First-principles data

We ran PBEsol+D3(BJ) on PbS₂Zn [No. 123] (same cell size and shape as PbZnSe₂) and found that its calculated band gap E_g is 0.00 eV.

We ran PBEsol+DMFT on PdSiZr [No. 189] and found that its calculated band gap E_g is 0.00 eV.

We ran r²SCAN on Fe2Pt2Pd5 [C2/m] (spins ferromagnetic) (remark: doubtful: it includes the strain energy of another functional's geometry) and found that its formation energy per atom is -0.16 eV/atom.

When AgF₆Rb₂Rh [No. 225] is calculated with M08-SO, the calculated band gap E_g is 7.96 eV.

We ran r²SCAN on Cd₂Mg₂S₃Se [No. 38] and found that its V/N is 24.8 A^3/atom.

We ran HSE06 on MnSnS4 [P2/m] (spins alternating (010) planes) and found that its magnetic moment is 0.00 Bohr magnetons per atom.

We ran SG4 on CdCuSe₄Ti [No. 82] and found that its formation energy per atom is -0.43 eV/atom.

We ran HSE06 on Fe₆Ge₄HfSi₂ [No. 191] and found that its calculated band gap E_g is 0.00 eV.